Calculations on the gas-phase reaction SiCl(CH3)3 + SiF(OH)(OSiH3)2 → Si(CH3)3(OSiF(OSiH3)2) + HCl (second reactant: a molecular model of a silanol beside a fluoride; surface modeled: silica) with ωB97M-V//ωB97X-D3(BJ) (remark: not checked against measurements) yield a ΔrH(298 K) of -19.7 kJ/mol, a Gibbs free energy change for the reaction at 100 °C and 1 bar of -2.9 kJ/mol, a Gibbs free energy change for the reaction at 200 °C and 1 bar of 2.3 kJ/mol, a Gibbs free energy change for the reaction at 300 °C and 1 bar of 7.6 kJ/mol and a Gibbs free energy change for the reaction at 400 °C and 1 bar of 12.9 kJ/mol.

Calculations on the gas-phase reaction SiI3OCH(CH2N(CH3)2)(CH3) → SiI2OCH(CH2N(CH3)2)(CH3) + I with ωB97M(2)//PBE0-D3(BJ) yield a ΔrH(298 K) of 256.3 kJ/mol.

With r²SCAN+rVV10//PBE0-D3(BJ), we obtain for the gas-phase reaction CH2CO → CH2 + CO (remark: not checked against measurements) a ΔrH(298 K) of 346.7 kJ/mol.

Calculations on the gas-phase silylation reaction TiI₄ + SiH₂Cl₂ → Ti(SiHCl₂)I₃ + HI with CCSD(T)//ωB97X-D3(BJ) (remark: not checked against measurements) yield a ΔrH(298 K) of 157.8 kJ/mol.

Calculations on the gas-phase reaction MoO2Br2 + SiH(OSiH3)3 → Mo(OSi(OSiH3)3)(OH)Br2 (second reactant: a molecular model of a hydride; surface modeled: silica) with r²SCAN-D4//ωB97X-D3(BJ) (remark: not checked against measurements; the new group bends back onto the metal, which a surface may not allow) yield a ΔrH(298 K) of -93.3 kJ/mol.

Calculations on the gas-phase reaction CH3N(CH3)CHCHN(CH3)CH3 → CH3N(CH3)CCH + HN(CH3)2 with CCSD(T)//PBE0-D3(BJ) (remark: not checked against measurements) yield a ΔrH(298 K) of 154.1 kJ/mol.

With CCSD(T)//PBE0-D3(BJ), we obtain for the gas-phase reaction SnCl2 + HF → SnFCl + HCl (remark: not checked against measurements) a ΔH_rxn at 298 K of 23.2 kJ/mol.

Calculations on the gas-phase reaction GeEt4 → GeHEt3 + C2H4 with PBE0-D3(BJ) (remark: not checked against measurements) yield a ΔH_rxn at 298 K of 129.5 kJ/mol and a molar reaction entropy Δ_rS_m at 298 K and 1 bar of 166 J/(mol K).

With ωB97M(2)//PBE0-D3(BJ), we obtain for the gas-phase reaction Hf(iPr)(OMe)3 → HfH(OMe)3 + propene (remark: not checked against measurements) a ΔH_rxn at 298 K of 101.5 kJ/mol.

Calculations on the gas-phase reaction AlCl2(NHtBu) → AlCl2(NH2) + Me2C=CH2 with CCSD(T)//PBE0-D3(BJ) (remark: not checked against measurements) yield a ΔH_rxn at 298 K of 57.9 kJ/mol.

With r²SCAN+rVV10//PBE0-D3(BJ), we obtain for the gas-phase reaction Al(N(CH3)2)2Cl → Al(N(CH3)2)(CH3N)Cl + CH3 (remark: not checked against measurements) a ΔrH(298 K) of 329.1 kJ/mol.

Calculations on the gas-phase reaction SiH3(CF3) → SiH2 + CHF3 with CCSD(T)//PBE0-D3(BJ) yield a ΔH_rxn at 298 K of 195.6 kJ/mol.

With ωB97M-V//PBE0-D3(BJ), we obtain for the gas-phase reaction Sc(NMe2)3 → ScH(NMe2)2 + MeN=CH2 (remark: not checked against measurements) a ΔH_rxn at 298 K of 188.7 kJ/mol, a Gibbs free energy of reaction at 298 K and 1 bar of 137 kJ/mol, a Gibbs free energy of reaction at 500 K and 1 bar of 99 kJ/mol and a Gibbs free energy of reaction at 700 K and 1 bar of 62 kJ/mol.

With PBE0-D3(BJ), we obtain for the gas-phase reaction Sn(OEt)4 → SnH(OEt)3 + MeCHO (remark: not checked against measurements) a ΔH_rxn at 298 K of 90.8 kJ/mol and a molar reaction entropy Δ_rS_m at 298 K and 1 bar of 183 J/(mol K).

With r²SCAN-D4//ωB97X-D3(BJ), we obtain for the gas-phase reaction Hf(CH3)2Cp2 + Si(NH2)4 → Hf(NHSi(NH2)3)(CH3)2Cp + CpH (second reactant: a molecular model of an amino group; surface modeled: silicon nitride) (remark: not checked against measurements; the new group bends back onto the metal, which a surface may not allow) a ΔrH(298 K) of 38.5 kJ/mol.

Calculations on the gas-phase protolysis MoCl4 + HCOOH → Mo(HCOO)Cl3 + HCl with CCSD(T)//ωB97X-D3(BJ) (remark: the same calculation in ωB97M-V missed its lab check on transition metals' reaction enthalpies) yield a ΔrH(298 K) of 4.8 kJ/mol.

With PW6B95-D3(BJ)//ωB97X-D3(BJ) (ωB97X-V for some structures), we obtain for the formation of MoH(BH₂O)Cl₃ from MoOCl₃ and BH₃ via gas-phase addition (remark: not checked against measurements) a ΔrH(298 K) of -84.1 kJ/mol.

Calculations on the gas-phase reaction Be(OtBu)2 → Be(OH)(OtBu) + Me2C=CH2 with ωB97M(2)//PBE0-D3(BJ) (remark: not checked against measurements) yield a ΔH_rxn at 298 K of 61.0 kJ/mol.

Calculations on the gas-phase reaction Zn(acac)2 + NH3 → Zn(NH2)(acac) + Hacac (acac: acetylacetonato) with r²SCAN-D4//PBE0-D3(BJ) (remark: not checked against measurements) yield a ΔH_rxn at 298 K of 112.8 kJ/mol.

Calculations on the gas-phase reaction MoOF4 + SiH(OSiH3)3 → Mo(Si(OSiH3)3)(OH)F4 (second reactant: a molecular model of a hydride; surface modeled: silica) with r²SCAN-D4//ωB97X-D3(BJ) (remark: not checked against measurements; a species has a lower, rearranged form) yield a ΔrH(298 K) of 97.4 kJ/mol.

Calculations on the gas-phase reaction TaCl4(NHEt) → TaHCl4 + HN=CHMe with CCSD(T)//PBE0-D3(BJ) (remark: not checked against measurements) yield a ΔH_rxn at 298 K of 206.5 kJ/mol.

Calculations on the gas-phase reaction TeH(NHMe) → TeH2 + HN=CH2 with ωB97M-V//PBE0-D3(BJ) (remark: not checked against measurements) yield a ΔH_rxn at 298 K of 50.3 kJ/mol, a Gibbs free energy of reaction at 298 K and 1 bar of 7 kJ/mol, a Gibbs free energy of reaction at 500 K and 1 bar of -23 kJ/mol and a Gibbs free energy of reaction at 700 K and 1 bar of -52 kJ/mol.

Calculations on the gas-phase silylation Si(CH3)3(N(CH3)2) + Si2H6 → CH3N(CH3)Si(CH3)2SiH3 + SiH3CH3 with ωB97M-V//ωB97X-D3(BJ) (remark: not checked against measurements) yield a ΔrH(298 K) of 10.9 kJ/mol, a Gibbs free energy change for the reaction at 100 °C and 1 bar of 9.4 kJ/mol, a Gibbs free energy change for the reaction at 200 °C and 1 bar of 9.4 kJ/mol, a Gibbs free energy change for the reaction at 300 °C and 1 bar of 9.5 kJ/mol and a Gibbs free energy change for the reaction at 400 °C and 1 bar of 9.7 kJ/mol.

Calculations on the gas-phase reaction Ti(OEt)4 → TiH(OEt)3 + MeCHO with ωB97M(2)//PBE0-D3(BJ) (remark: not checked against measurements) yield a ΔH_rxn at 298 K of 208.8 kJ/mol.

Calculations on the gas-phase reaction Ir(Me-amd)(C2H4)2 + H2 → IrH(C2H4)2 + HMe-amd (Me-amd: N,N'-dimethylacetamidinato) with ωB97M-V//PBE0-D3(BJ) (remark: not checked against measurements) yield a ΔH_rxn at 298 K of 108.0 kJ/mol, a Gibbs free energy of reaction at 298 K and 1 bar of 86 kJ/mol, a Gibbs free energy of reaction at 500 K and 1 bar of 69 kJ/mol and a Gibbs free energy of reaction at 700 K and 1 bar of 53 kJ/mol.

Calculations on the protonolysis reaction AlF₃(g) + HI(g) → AlF₂I(g) + HF(g) with PW6B95-D3(BJ)//ωB97X-D3(BJ) yield a ΔrH(298 K) of 35.0 kJ/mol.

With CCSD(T)//PBE0-D3(BJ), we obtain for the gas-phase reaction GeH3(SiMe3) → GeH2 + SiHMe3 (remark: not checked against measurements) a ΔH_rxn at 298 K of 162.9 kJ/mol.

With ωB97M-V//ωB97X-D3(BJ), we obtain for the gas-phase protolysis Mo(CH2CHCH2)Cp(CO)2 + HCOOH → Mo(CH2CHCH2)(HCOO)(CO)2 + CpH (remark: this method missed its lab check on transition metals' reaction enthalpies) a ΔrH(298 K) of 109.6 kJ/mol, a Gibbs free energy change for the reaction at 100 °C and 1 bar of 101.7 kJ/mol, a Gibbs free energy change for the reaction at 200 °C and 1 bar of 99.6 kJ/mol, a Gibbs free energy change for the reaction at 300 °C and 1 bar of 97.4 kJ/mol and a Gibbs free energy change for the reaction at 400 °C and 1 bar of 95.2 kJ/mol.

With RPBE//PBE0-D3(BJ), we obtain for the gas-phase reaction Al(N(CH3)2)I2 → AlI2 + N(CH3)2 (remark: not checked against measurements) a ΔrH(298 K) of 303.0 kJ/mol.

Calculations on the gas-phase reaction Hf(N(CH3)2)3Cp + cyclo[CH2SiH2CH2SiH2] → Hf(CH2SiH2CH2SiH2N(CH3)2)(N(CH3)2)2Cp (second reactant: a molecular model of a carbosilane ring of two Si; surface modeled: a low-k organosilicate) with r²SCAN-D4//ωB97X-D3(BJ) (remark: not checked against measurements) yield a ΔrH(298 K) of -63.1 kJ/mol.

Calculations on the gas-phase abstraction MoF5 + CH3 → MoF4 + CH3F with r²SCAN-D4//ωB97X-D3(BJ) (remark: the same calculation in ωB97M-V missed its lab check on transition metals' reaction enthalpies) yield a ΔrH(298 K) of -17.5 kJ/mol.

With PBE0-D3(BJ), we obtain for the gas-phase reaction Ta((CH3)3CN)(N(CH3)2)3 → Ta(N(CH3)2)3 + (CH3)3CN (remark: not checked against measurements; a species has a lower, rearranged form) a ΔrH(298 K) of 585.5 kJ/mol and a ΔrS at 298 K, 1 bar of 199 J/(mol K).